DFT results

AlLa2O6Y in R-3, rhombohedral by PET-MAD-S 1.6+D3(BJ) (machine-learned potential) → modulus of rigidity (Hill average) 43.98 GPa, Hill-averaged Young's modulus 120.3 GPa, C11 266.7 GPa, C12 118.7 GPa, C13 87.24 GPa, C33 244.8 GPa